According to PBEsol, GaTaC2 (gallium tantalum carbide) [P63mc] has a theoretical band gap of 0.50 eV.
According to B3LYP, titanium orthosilicate (TiSiO4) [P2] (sheared by +3% between the [100] and [001] axes) has a theoretical band gap of 6.02 eV.
At the r²SCAN level, Sn2SSe [P4/mmm] (-0.8% uniaxial strain along [100]) shows a theoretical band gap of 0.00 eV.
At the GW (G0W0 from PBE) level, 4H-ZnS [P63mc] (started as P63mc (form 1)) shows a theoretical band gap of 3.29 eV. In experiments on it, the band gap is 3.85 eV (4H).